First-principles data

Crystal  Symmetry  Method  Result
BaV2TeO8  No. 14  hybrid DFT (HSE06)  calculated minimum vertical gap between the valence and conduction bands 3.96 eV; calculated band gap in the presence of spin-orbit coupling 3.86 eV; calculated lowest direct bandgap including spin-orbit interaction 3.94 eV
Mo2Ni3P  No. 194  DFT (r2SCAN)  calculated energy band gap 0.0 eV